## ordered Ga0.5Al0.5P (R3m), +2.4% [0001]/[1-100] shear strain
GFN1-xTB (tight binding) results
remark: without LO-TO splitting
highest-frequency Γ mode without LO–TO splitting: 395 cm-1

## Zr4GeAlC2 (P-6m2)
LDA results
DOS near EF (about ±0.2 eV): 0.374 states/eV per atom

## ordered AlP0.5As0.5 (R3m)
MACE-MPA-0 (machine-learned potential) results
isotropic shear modulus μ (Hill approximation): 39.02 GPa
Young's modulus (Voigt–Reuss–Hill average): 102.4 GPa
single-crystal elastic constant C11: 152.0 GPa
single-crystal elastic constant C12: 64.47 GPa
single-crystal elastic constant C13: 55.79 GPa
single-crystal elastic constant C33: 162.3 GPa

## CrMnO4 (Cmmm)
GGA-PBEsol results
longest O–neighbour distance in the first coordination sphere: 1.889 Å

## Co2Er3Si2 (Pbcm)
GGA-PBE results
cell length a: 5.485 Å
b lattice parameter: 7.544 Å
c-axis length: 12.47 Å

## CuH4NiO4 (P-1)
HSE results
calculated bandgap: 3.6 eV

## HfN6Zr5 (P-6m2), (10-10) in-plane biaxial strain of +2%, no out-of-plane cell relaxation
GGA-PBEsol results
DOS near EF (about ±0.4 eV): 0.290 states/eV per atom
E_strain: 18.00 meV per atom
mean biaxial stress (tension positive): 12.01 GPa

## C8Ta7Zr (I4/mmm), ε_biax = +2.4% in the (001) plane
MACE-MPA-0 (machine-learned potential) results
V/N: 12 Å³/atom